Crystal	Functional	Dead-layer equivalent oxide thickness [Å of SiO₂]	W_sep [J m-2]
Ir in contact with BaZrO3 having BO2 termination, a strain of −2% and a near-surface region containing Ti	PBE	0.472	2.75